First-principles data

Crystal	Space group	System	experiment	Method	Result
In5Al2N7	C2, No. 5	(001) plane strained biaxially by +1.6%	-	PET-OMat-S (machine-learned potential)	energy difference ΔE with respect to the unstrained lattice 4.937 meV atom⁻¹; average in-plane normal stress (+ tensile, − compressive) 3.385 GPa
SnSe	P42/mmc, No. 131	in the unit cell of PtSe	-	PBEsol	mean magnitude of the group velocity on the Fermi surface 6.604 10⁵ m/s; elastic tensor component C11 74.91 GPa; elastic tensor component C12 183.7 GPa; elastic tensor component C13 219.2 GPa; elastic tensor component C33 308.9 GPa; elastic tensor component C44 -88.12 GPa
Li2V3O4F4	Pm, No. 6	-	-	r2SCAN	largest local magnetic moment (spin contribution) 1.850 μB
ZnTe	F-43m, No. 216	+2.25% (001) biaxial strain, out-of-plane dimension fixed	unstrained ZnTe (sphalerite, F-43m): band gap 2.2 eV	GW (G₀W₀@PBE)	theoretical min. direct gap 1.953 eV
KNaH2O2	Pm, No. 6	-	-	PBEsol	average K-site bond length (15 nearest neighbors) 2.918 Å
ferroelectric LiNbO3	R3c	-1.5% biaxial strain in the (10-10) plane	unstrained LiNbO3 (R3c): a = 5.15, c = 13.867 Å (298 K); unstrained LiNbO3 (trigonal 3m, R3c): density 4.64 g/cm³ (single crystal)	PBEsol	unit cell dimension c 13.61 Å; theoretical density 4.767 g/cm³; average nearest-neighbor distance ⟨d_NN⟩ 1.906 Å; shortest center-to-vertex distance in the Li coordination polyhedron 2.007 Å; first-shell Li bond distance (max.) 2.250 Å; perpendicular strain ε_⊥ along the (10-10) normal 1.049 %
Ba2TiNbO6	P4/mmm, No. 123	(001) plane strained biaxially by -1%	-	LDA	atomic volume 12.6 A^3/atom
Mn2SSe	P-6m2, No. 187	-	-	PBEsol	magnetization M 0.00 μB/atom